- Pt₅Pd₇ [No. 8], neutral vacancy on the platinum sublattice (site 2 of 5), calculated in a cell of 36 atoms: HSE06 density of states within about 0.4 eV of the Fermi energy 1.162 states/eV per atom
- YbNi2B2C [I4/mmm], Fe substituting for Ni, 25% Fe: r2SCAN (remark: doubtful: the average over energy may be far from the value at the Fermi level itself, and can even change the other way) density of states within about 0.4 eV of the Fermi energy 1.569 states/eV per atom
- Pd₂Bi₂TeSe [No. 4]: r2SCAN density of states within about 0.4 eV of the Fermi energy 0.402 states/eV per atom, ΔE_mix vs. P213 PdBiSe and P213 PdBiTe 10.55 meV per atom
- NbWSi₃C₅ [No. 156]: optB86b-vdW density of states within about 0.4 eV of the Fermi energy 0.305 states/eV per atom
- BaAuAl₆ [No. 123], neutral barium antisite on the aluminum site (5-fold site), calculated in a cell of 32 atoms: PBEsol density of states within about 0.4 eV of the Fermi energy 0.320 states/eV per atom
- yttrium hexaboride [No. 221], chlorine at the boron position, 1/24 substitution: PBEsol density of states within about 0.4 eV of the Fermi energy 0.141 states/eV per atom
- V₆GeSb [No. 200], silicon at the antimony position, 1/4 substitution: MS-B86bl density of states within about 0.4 eV of the Fermi energy 1.098 states/eV per atom
- Y₂Ru₃RhSi₄ [No. 115]: r²SCAN+SOC density of states within about 0.4 eV of the Fermi energy 0.410 states/eV per atom
- Al₄NPAs₂ [No. 25], neutral interstitial aluminum, calculated in a cell of 32 atoms: r2SCAN density of states within about 0.4 eV of the Fermi energy 0.123 states/eV per atom
- Ti₄Ag₇Au [No. 107]: OFR2 density of states within about 0.4 eV of the Fermi energy 0.509 states/eV per atom
- Nb₂Mn₃Rh [No. 194], ruthenium at the rhodium position, 1/6 substitution: GAM density of states within about 0.4 eV of the Fermi energy 1.186 states/eV per atom
- BaTi₄S₈ [No. 166], neutral oxygen in an interstitial position, calculated in a cell of 26 atoms: HSE06 density of states within about 0.4 eV of the Fermi energy 0.343 states/eV per atom
- Ti₂TaNbC₃ [No. 160]: r²SCAN+SOC density of states within about 0.4 eV of the Fermi energy 0.539 states/eV per atom
- In₂GeO [No. 43]: OFR2 (remark: doubtful: the average over energy may be far from the value at the Fermi level itself, and can even change the other way) density of states within about 0.4 eV of the Fermi energy 0.143 states/eV per atom
- Y₃Si₂ [No. 127], aluminum at the silicon position, 6.25% Al substitution: HSEsol density of states within about 0.4 eV of the Fermi energy 0.610 states/eV per atom
- Y₈FeSb₃Se₄ [No. 166]: PBEsol density of states within about 0.4 eV of the Fermi energy 0.527 states/eV per atom